Simulation summary

HSEsol gives the (11$\bar{2}$0) surface of AgKF$_{6}$ in R$\bar{3}$m, No. 166 (3.8 Å thin film) an electron affinity χ of 7.47 eV.
GGA-PBEsol predicts that the (11$\bar{2}$0) surface of Al$_{5}$P$_{3}$AsSb in R3m, No. 160 (4.0 Å thin film) has an electron affinity χ of 3.84 eV.
HISS+SOC predicts that the (100) surface of CuLi$_{4}$NBr$_{2}$ in Immm, No. 71 (3.6 Å thin film) has an electron affinity χ of 2.19 eV.
HSE gives the (010) surface of GaIn$_{2}$Sc$_{2}$N$_{5}$ in Immm, No. 71 (9.1 Å thin film) an electron affinity χ of 2.85 eV.
HSE gives the (100) surface of Pb5Se2Te3 in I4/mmm (4.5 Å film) an electron affinity χ of 3.27 eV.
HSE predicts that the (11$\bar{2}$0) surface of RaAs$_{2}$O$_{6}$ in P$\bar{3}$1m, No. 162 (9.9 Å thin film) has an electron affinity χ of 3.02 eV.
HSE gives the (010) surface of MgCd2Se3 in Imm2 (12.8 Å film) an electron affinity χ of 4.05 eV.
HSE predicts that the (11-20) surface of LaNiSb in P63/mmc (8.7 Å film) (remark: doubtful: this k-mesh is coarse for a metal) has an electron affinity χ of 3.54 eV.